Calculated properties

MS2 predicts that tetragonal TaNbS4 (I41md, No. 109) (remark: doubtful: it includes the strain energy of another functional's geometry) has a formation energy referenced to the P42/mnm phases of NbS2 and TaS2 of -3.479 meV per atom. DFT-LDA predicts that a 2D form of monoclinic Hf2TaSe4Te2 (C2/m, No. 12) (2-layer slab) has a mean density of states in a window of roughly ±0.2 eV centred on E_F of 0.406 states/eV per atom. r²SCAN predicts that the (100) surface of tetragonal MgHg4Se5 (I-4m2, No. 119) (4.3-Å-thick slab) has an E_vac − E_CBM of 4.15 eV. r²SCAN gives germanium substituting for gallium (Ge_{Ga}) in tetragonal AuGa2Se4 (P-42m, No. 111) (on 1 of 8 sublattice sites) a ΔE_sub of 0.76 eV. r²SCAN+rVV10 predicts that a neutral B vacancy (site 2 of 2) in BN (P-6m2) (48-atom cell, B-rich) has an E_form of 10.38 eV. PET-OMat-S (machine-learned potential) predicts that rhombohedral Cd2Zn5S5Se2 (R3m, No. 160) has a polycrystalline shear modulus in the Voigt-Reuss-Hill approximation of 25.92 GPa, a Hill Young's modulus E_H of 67.85 GPa, a c11 of 98.02 GPa, a c12 of 39.78 GPa, a c13 of 35.79 GPa and a c33 of 113.4 GPa. GGA-PBEsol predicts that MgZnCd3STe4 (Cc) (remark: doubtful: it relaxed to a cell whose proportions differ from the given one's by over 8%) has a mean atomic volume of 30.5 A^3/atom. mBEEF predicts that a (110) film of La2Sc (about 10 Å thick) has a mean density of states in a window of roughly ±0.2 eV centred on E_F of 1.624 states/eV per atom. HSE predicts that a neutral interstitial oxygen atom (O_{i}) in tetragonal AuSnSb2 (I-42d, No. 122) (supercell size: 32 atoms, reference: pure elements) (remark: doubtful: it includes the strain energy of another functional's geometry) has an E_form of -1.26 eV. DFT-LDA predicts that lithium substituting for zinc (Li_{Zn}) in tetragonal TiAu3Zn2 (P4/mmm, No. 123) (on 1 of 8 sublattice sites) (remark: doubtful: it includes the strain energy of another functional's geometry) has a ΔE_sub of -0.68 eV. PET-OMat-S (machine-learned potential) gives tetragonal RhPt2Ni2Al5 (P4/mmm, No. 123) (remark: without LO-TO splitting) a highest phonon wavenumber at q = 0 (without LO–TO splitting) of 369 1/cm. PET-OMAD-S (machine-learned potential) gives ScTeS2 (P21/m) (remark: doubtful: it includes the strain energy of another functional's geometry) a formation energy referenced to the Cmcm phases of ScTe3 and ScS3 of -66.96 meV per atom. r²SCANh predicts that iridium substituting for cobalt (Ir_{Co}) in orthorhombic AgCoF4 (Cmmm, No. 65) (on 1 of 4 sublattice sites) (remark: not the ground state; doubtful) has a computed width of the largest electronic gap close to E_F of 0.563 eV. EAM (force field) gives TaW3Mo8 (Immm) a mean atomic volume of 15.9 A^3/atom. r²SCAN+D3(BJ) gives monoclinic GaSe (Cm, No. 8) a polycrystalline shear modulus in the Voigt-Reuss-Hill approximation of 19.70 GPa, a Hill Young's modulus E_H of 48.82 GPa and a ν_VRH of 0.239. GGA-PBEsol predicts that neutral antisite manganese on the platinum sublattice (Mn_{Pt}) (site 3 of 3) in monoclinic MnPt5 (C2/m, No. 12) (36-atom simulation cell) has a mean radial displacement of the defect's first coordination shell (positive outward) of -0.027 angstrom and a displacement d_max of the most displaced host atom of 0.077 angstrom.